Calculated properties

[hybrid DFT (HSE06)] La2Y2Lu2O9 in P-3m1, Hf substituting for Y, 1 in 6 (remark: doubtful: two programs disagree under PBEsol): computed widest gap near the Fermi level = 3.704 eV, net spin moment of the cell = 1 μB